OH-terminated α-cristobalite SiO<sub>2</sub>(101) (4.9 single silanols/nm²), etch step (*O)2SiF2 + HCl(g) + H2O(g) → (*O)SiClF2 + *OH + H2O(g) (HCl breaking the Si-O back bond, with H2O as the proton's relay; once the site has reacted with 1 HF), 1.63 nm² supercell by RPBE//r2SCAN+rVV10 (remark: not checked against measurements; a better way to the gas may need less) → energy change on desorption of the gaseous product 0.34 eV